{"compound": "γ-indium(II) selenide", "space_group": "R3m, No. 160", "system": "under biaxial strain of +2.4% in the (0001) plane", "method": "rev-vdW-DF2", "lowest q = 0 optical phonon frequency ν_opt (minus sign if imaginary) [cm^-1]": 37.89}
{"compound": "rock-salt ZnO", "space_group": "Fm-3m", "system": "-1% uniaxial strain along [001]", "method": "LDA", "lowest q = 0 optical phonon frequency ν_opt (minus sign if imaginary) [cm^-1]": 229.3}
{"compound": "Ni2SiO4", "space_group": "Fd-3m", "system": "+3% biaxial strain in the (111) plane, other dimensions held", "method": "rigid-ion Morse (force field)", "lowest q = 0 optical phonon frequency ν_opt (minus sign if imaginary) [cm^-1]": 126.7}
{"compound": "lanthanum yttriate", "space_group": "R-3, No. 148", "method": "PBEsol", "lowest q = 0 optical phonon frequency ν_opt (minus sign if imaginary) [cm^-1]": 123.4, "orientation-averaged phonon thermal conductivity at 300 K [W/(m K)]": 5.776, "in-plane (⊥ c) lattice thermal conductivity at 300 K [W/(m K)]": 6.130, "κph ∥ c at 300 K [W/(m K)]": 5.067, "κl,avg (300 K, no isotope scattering) [W/(m K)]": 5.776}